Ta at the coincidence-lattice interface between Rh(111) and Si-terminated 3C-SiC(111) (substituting on the most open Rh site, one solute atom per 0.75 nm², matched at 4:3 surface cells, rotated by 30°, SiC strained by 0.7% and 0.7%) was studied in DFT-r2SCAN (remark: not checked against measurements; an idealized interface, with no sites tried inside the SiC), where its impurity segregation energy with respect to the substitutional position in bulk Rh (negative = attractive) equals 1.29 eV.